{"compound": "CaCuSb", "space_group": "P6_3/mmc", "system": "Vac_Ca defect, in the growth that favours it most", "method": "r²SCAN with HSE06 band edges", "formation energy with Fermi level at valence band top (charge 0) [eV]": 0.28, "formation energy with Fermi level at valence band top (charge -1) [eV]": 0.29, "formation energy with Fermi level at valence band top (charge -2) [eV]": 0.32}
{"compound": "Bi4Ge3O12", "space_group": "I-43d", "system": "Pm on Bi's site, in the growth that favours it most", "method": "r²SCAN with HSE06 band edges", "formation energy with Fermi level at valence band top (charge 0) [eV]": 0.31}
{"compound": "Ca2CuZn2P3", "space_group": "P6_3/mmc", "system": "Zn_Cu defect, in the growth that favours it most", "method": "r²SCAN with HSE06 band edges", "formation energy with Fermi level at valence band top (charge +1) [eV]": 0.14, "formation energy with Fermi level at valence band top (charge 0) [eV]": 0.90}
{"compound": "CdAlSbTe", "space_group": "R3m", "system": "F_Te defect, in the growth that favours it most", "method": "r²SCAN+rVV10 with HSE06 band edges", "formation energy with Fermi level at valence band top (charge +1) [eV]": 1.11, "formation energy with Fermi level at valence band top (charge 0) [eV]": 2.13, "formation energy with Fermi level at valence band top (charge -1) [eV]": 2.60, "formation energy with Fermi level at valence band top (charge -2) [eV]": 4.60, "formation energy with Fermi level at valence band top (charge -3) [eV]": 6.91}